Task: estimate the r2SCAN result for cubic SnO₂ (tin dioxide) (Fd3̄m, #227).
Answer: mean electron mass 0.34 electron masses
In the lab, SnO2 (P42/mnm) shows an electron mass of 0.3 m_e (density-of-states).